According to r2SCAN, Cu2HgSnSe3S in Cm has a quadrupole coupling size (Hg) of 17.5 MHz and a highest NQR line (Hg) of 8.78 MHz.
According to r2SCAN+rVV10, Ba12As5N2 in C2/m has an energy above hull of 67 meV/atom, a cohesive energy of 3.75 eV/atom and a density of 4.67 g/cm³.
At the r2SCAN + SOC level, Sr2BiFeO6 in I4/m shows an orbital moments (spins along c, Fe) of 0.014 μB.
At the r2SCAN with HSE06 band edges level, S(N) in gamma-Sn3N4 (remark: further charges may be stable) shows a transition level above valence band (+1/0) of 1.63 eV.
According to r2SCAN + SOC, p-type carriers in HfGeTe in #129 (remark: The undoped crystal's own electrons and holes change the coefficient by 10 μV/K or more up to 10²¹ per cm³ at 300 K, up to 10²¹ at 600 K and up to 10²¹ at 900 K, and the second set's often at heavier doping and lower temperature too. Those values, of which some even have their sign reversed, hang on the overlap, and on giving electrons and holes the same relaxation time. r2SCAN can close a real gap. HSE06 gives these bands no gap) has a Seebeck coefficient at 900 K (doping 1e+18 per cm³) of 4 μV/K, a Seebeck coefficient at 900 K (doping 1e+19 per cm³) of 4 μV/K, a Seebeck coefficient at 900 K (doping 1e+20 per cm³) of 4 μV/K and a Seebeck coefficient at 900 K (doping 1e+21 per cm³) of 8 μV/K.
At the r2SCAN level, PbNi6Y12 in #204 shows a Curie temperature of 10 K, a mean field temperature of 14 K, a Curie Weiss temperature of 14 K and a magnon bandwidth of 36 meV.
At the r2SCAN+rVV10 level, UB2O6 in #15 (T/K = 300) shows a lattice thermal conductivity (a) of 4.7 W/(m K), a lattice thermal conductivity (b) of 10 W/(m K) and a lattice thermal conductivity (c) of 2.3 W/(m K).
According to HSE06, Li6FeO6 in R-3 has a theoretical band gap of 0.3 eV.
At the r2SCAN + SOC level, p-type carriers in In5S5Br in #31 shows a Seebeck coefficient at 300 K (doping 1e+21 per cm³) of 20 μV/K.
According to HSE06 + SOC, p-type carriers in LaO4N in #54 has a Seebeck coefficient at 900 K (doping 1e+18 per cm³) of 848 μV/K, a Seebeck coefficient at 900 K (doping 1e+19 per cm³) of 649 μV/K, a Seebeck coefficient at 900 K (doping 1e+20 per cm³) of 451 μV/K and a Seebeck coefficient at 900 K (doping 1e+21 per cm³) of 251 μV/K.
According to r2SCAN, Ir-193 Moessbauer spectrometry of PdIrCaGe2 in #119 has a quadrupole splitting (Ir) of -1.46 mm/s, a field gradient Vzz (Ir) of -9.47 ×10²¹ V/m² and a field gradient's asymmetry (Ir) of 0.00.
At the r2SCAN with HSE06 band edges level, a vanadium-on-Cu antisite in ilmenite-type VCuO3 in #148 (at the chemical potential limit most favorable to the defect) (remark: further charges may be stable) shows a formation energy with Fermi level in mid gap of 0.53 eV.
At the r2SCAN+rVV10 level, SiSeS in #46 shows a rms displacement at 298 K (S, a) of 0.120 Å, a rms displacement at 298 K (S, b) of 0.155 Å and a rms displacement at 298 K (S, c) of 0.157 Å.
At the r2SCAN level, the 193Ir Mössbauer spectrum of Y3Ir2Zn9 in Immm shows a quadrupole splitting (Ir) of -2.13 mm/s, a field gradient Vzz (Ir) of -13.3 ×10²¹ V/m² and a field gradient's asymmetry (Ir) of 0.48.
At the r2SCAN + SOC level, AlGaIrCo in #99 shows an orbital moments (spins along c, Ir) of 0.013 μB, an orbital moments (spins along a, Co) of 0.021 μB and an orbital moments (spins along a, Ir) of 0.018 μB.
According to r2SCAN+rVV10, MnP2S8 in #2 has a hole density of states mass of 3.6 m_e, an effective density of valence states at 300 K of 1.7e+20 per cm³ and a distance to the next valence band of its spin of 0.06 eV.
According to r2SCAN, AuLa3SiS7 in #173 has a quadrupole coupling size (Au) of 472 MHz and a highest NQR line (Au) of 236 MHz.
According to r2SCAN, IrTi2N in #166 has a quadrupole coupling size (Ir) of 331 MHz and a highest NQR line (Ir) of 166 MHz.
According to r2SCAN+rVV10, AuSO4 in #2 has a rms displacement along one axis at 0 K (Au) of 0.038 Å, a rms displacement along one axis at 0 K (S) of 0.045 Å and a rms displacement along one axis at 0 K (O) of 0.065 Å.
According to r2SCAN, Mg4Ir2In5 in P2/m has a field gradient Vzz (Ir) of -5.09 ×10²¹ V/m², a field gradient's asymmetry (Ir) of 0.36, a quadrupole coupling size (Ir) of 100 MHz and a highest NQR line (Ir) of 51.3 MHz.
According to r2SCAN + SOC, RhCo3Zr4 in #166 has a magnetic anisotropy constant of 0.0055 MJ/m³ and a magnetic anisotropy energy of 0.0016 meV per magnetic atom.
At the r2SCAN level, VRh3Na4S8 in #166 shows a mean Bader basin volume (Na) of 9.0 Å³, a mean Bader basin volume (Rh) of 14.3 Å³, a mean Bader basin volume (V) of 9.8 Å³ and a mean Bader basin volume (S) of 24.5 Å³.
According to r2SCAN+rVV10, Al3AgAs2Te2 in #115 has a rms displacement at 298 K (Ag, c) of 0.145 Å, a rms displacement at 298 K (Ag, perpendicular to c) of 0.193 Å, a rms displacement at 298 K (Al, c) of 0.109 Å, a rms displacement at 298 K (Al, perpendicular to c) of 0.103 Å, a rms displacement at 298 K (As, c) of 0.103 Å and a rms displacement at 298 K (As, perpendicular to c) of 0.094 Å.
According to r2SCAN+rVV10, Os-189 Moessbauer spectrometry of C2H12Cl4N4O2OsS2 in #81 has a quadrupole coupling (Os) of 22.58 mm/s, a field gradient Vzz (Os) of 31.7 ×10²¹ V/m² and a field gradient's asymmetry (Os) of 0.53.
According to r2SCAN, the 193Ir Mössbauer spectrum of Y5Sc4Ir4 in I4/m has a quadrupole splitting (Ir) of -3.66 mm/s, a field gradient Vzz (Ir) of -21.8 ×10²¹ V/m² and a field gradient's asymmetry (Ir) of 0.75.
At the PBEsol level, CsCl-type GdCd in Pm-3m shows a current weighted mean free path at 300 K of 5.4 nm and a currents spin polarisation towards the majority of -38 %.
At the r2SCAN+rVV10 level, C14H26AuF6N10Ni2O4P in #2 shows a field gradient Vzz (Au) of 53.4 ×10²¹ V/m² and a field gradient's asymmetry (Au) of 0.06.
According to r2SCAN, In5Ag3Ba2 in #115 has a universal anisotropy index of 0.14.
According to r2SCAN, La4IrPt2 in C2/m has a hydrostatic bulk modulus of 39.3 GPa and a universal anisotropy index of 1.4.
According to r2SCAN with HSE06 band edges, In on Ba's site in Ba2InNbO6 in Fm-3m has a zero phonon line (hole capture at charge 0) of 2.73 eV, a relaxation energy (hole capture at charge 0) of 1.51 eV, a mean phonon energy (hole capture at charge 0) of 31 meV, a lower bound on the Huang Rhys factor (hole capture at charge 0) of 48.1, a classical barrier to nonradiative capture (hole capture at charge 0) of 0.25 eV and an emission peak if radiative (hole capture at charge 0) of 1.22 eV.
According to r2SCAN + SOC, MnSr4As4 in #137 has an orbital moments (spins along c, Mn) of 0.026 μB, an orbital moments (spins along c, As) of 0.013 μB, an orbital moments (spins along a, Mn) of 0.020 μB and an orbital moments (spins along a, As) of 0.008 μB.
At the r2SCAN+rVV10 level, AuK2P in #63 shows a quadrupole coupling size (Au) of 759 MHz and a highest NQR line (Au) of 381 MHz.